Simulation summary

We ran GFN1-xTB (tight binding) on a boron-for-silicon substitution (next to 4 Si) in GeSi<sub>2</sub> in P2/m, monoclinic (B doping level: 6.25%) and found that its calculated E<sub>LUMO</sub> − E<sub>HOMO</sub> is 0.000 eV.
When a bromine-for-fluorine substitution (site 1 of 5) in NaHf<sub>2</sub>VF<sub>11</sub> in C2/m, monoclinic (substitution level 1/22) is calculated with r2SCANh, the calculated E<sub>LUMO</sub> − E<sub>HOMO</sub> is 3.133 eV, the total magnetization of the cell is 6 μB and the largest atomic spin magnetic moment is 2.449 μB.